First-principles data

PBE+D3 gives the point defect Li_i^{×} in AlGa4InN6 (P3m1) (36-atom supercell, elemental reference states) (remark: doubtful: it includes the strain energy of another functional's geometry) an E_f of 0.70 eV.
PBE+D3(BJ) predicts that a neutral N interstitial in Cu2Sb (P4/nmm) (24-atom cell, Sb-rich) (remark: doubtful: it includes the strain energy of another functional's geometry) has an E_f of 2.47 eV.
PBEsol gives a neutral N vacancy (site 2 of 2) in Zr5CN4 (R-3m) (30-atom cell, from the pure elements) an E_f of 3.42 eV.
PET-OMat-S+D3(BJ) (machine-learned potential) gives the point defect Vac_Te^{×} (next to 6 Bi) in Bi4S3Te3 (P1) (30-atom supercell, elemental reference states) an E_f of 1.74 eV.
PBEsol predicts that the point defect Vac_Mg^{×} in ZnMgO2 (R-3m) (28-atom supercell under +2.4% (0001) biaxial strain ({111} of the parent cubic lattice), pure-element chemical potentials) has an E_f of 7.24 eV.
PET-MAD-S 1.6 (machine-learned potential) gives a neutral Te vacancy (site 4 of 5) in Sb6SeTe8 (Cm) (30-atom cell, from the pure elements) (remark: doubtful: it includes the strain energy of another functional's geometry) an E_f of 1.42 eV.
PBE gives a neutral W vacancy in WMoSe2Te2 (P-6m2) (24-atom cell, from the pure elements) (remark: doubtful: it includes the strain energy of another functional's geometry) an E_f of 4.29 eV.
r2SCAN+D3(BJ) predicts that the point defect In_Se^{×} (site 2 of 2) in rhombohedral indium monoselenide (indium-rich, 28 atoms/cell) (remark: doubtful) has an E_f of 1.88 eV.
PBE predicts that a neutral Ge-on-Si antisite (site 3 of 3) in GeSi3C3Sn (P3m1) (32-atom cell, from the pure elements) (remark: doubtful: it includes the strain energy of another functional's geometry) has an E_f of 1.07 eV.
r²SCAN gives the point defect Vac_Rh^{×} in Rh2Y (Fd-3m) (rhodium-rich, 24 atoms/cell) (remark: doubtful: it includes the strain energy of another functional's geometry) an E_f of 2.36 eV.
PBE gives the point defect Vac_Si^{×} (site 4 of 4) in Pt3IrSi4 (Pm) (32-atom supercell, elemental reference states) an E_f of 1.69 eV.
PBEsol gives the point defect Vac_Si^{×} in ZnSiO3 (zinc metasilicate) (R32) (40-atom supercell, elemental reference states) an E_f of 11.29 eV.
SevenNet-0 (machine-learned potential) gives the point defect Se_i^{×} in ZnIn2Se4 (zinc indium selenide) (I-4) (35-atom supercell, elemental reference states) an E_f of 1.02 eV.
PBE predicts that the point defect Ta_Nb^{×} in NbTaLi2O6 (R3) (40-atom supercell, elemental reference states) (remark: doubtful) has an E_f of -0.59 eV.
PBE gives the point defect Au_Na^{×} in AuMgNa4 (I422) (24-atom supercell, elemental reference states) (remark: doubtful: it includes the strain energy of another functional's geometry) an E_f of -0.60 eV.
PET-OMat-S (machine-learned potential) predicts that the point defect Ge_Ga^{×} (6-fold site) in AlGaGeO5 (Pc) (32-atom supercell, elemental reference states) has an E_f of 1.92 eV.